Task: estimate the r2SCAN+rVV10 result for monoclinic CuS3Sc2SeTl in P2/m.
Answer: enthalpy of formation -1.51 eV atom⁻¹

Task: estimate the r2SCAN result for hexagonal Hf3Sc2Si3 in P6_3/mcm.
Answer: enthalpy of formation -0.78 eV atom⁻¹

Q: What does r2SCAN+rVV10 give for cubic Ag3BF4Te in P2_13?
A: The enthalpy of formation is -1.72 eV atom⁻¹.

Q: What does r2SCAN give for triclinic GdHf6O16Ta in P1?
A: The enthalpy of formation is -3.69 eV atom⁻¹.

Q: What does r2SCAN+U give for triclinic Mg3O16RhW4 in P-1?
A: The enthalpy of formation is -2.35 eV atom⁻¹.

Task: estimate the r2SCAN result for trigonal As6Sn5 in P-3m1.
Answer: enthalpy of formation -0.03 eV atom⁻¹

Q: What does vdW-DF-cx give for rhombohedral Ba2N in R-3m?
A: The enthalpy of formation is -0.59 eV atom⁻¹.

Task: estimate the r2SCAN result for orthorhombic IrO4Pb2 in Pbam.
Answer: enthalpy of formation -1.08 eV atom⁻¹

Task: estimate the r2SCAN result for Sc5Ir4Ga in Pmma.
Answer: enthalpy of formation -1.03 eV atom⁻¹

Q: What does r2SCAN give for cubic O8Pt6Y in Pm-3?
A: The enthalpy of formation is -1.09 eV atom⁻¹.

Q: What does r2SCAN give for Zr36Cd15In3N19 in P-6m2?
A: The enthalpy of formation is -1.09 eV atom⁻¹.

Task: estimate the r2SCANh result for triclinic Ga3MnNb11O36W in P1.
Answer: enthalpy of formation -2.65 eV atom⁻¹

Q: What does r2SCAN give for cubic Al7Ca6Cu16 in Fm-3m?
A: The enthalpy of formation is -0.24 eV atom⁻¹.

Q: What does HSE06 give for Cs3NbSe4 in Pnma?
A: The enthalpy of formation is -1.31 eV atom⁻¹.

Task: estimate the r2SCAN result for orthorhombic AgAsO4Sr in Cmcm.
Answer: enthalpy of formation -1.81 eV atom⁻¹

Task: estimate the HSE06+D3 result for orthorhombic ClF47N8O16P8 in Amm2.
Answer: enthalpy of formation -1.86 eV atom⁻¹